DFT results

ordered GaP0.75As0.25 [Pm, no. 6], Si_P (site 5 of 6), 1 of 12 replaced by DFT-LDA (remark: doubtful: it includes the strain energy of another functional's geometry) => substitution energy E_sub 1.64 eV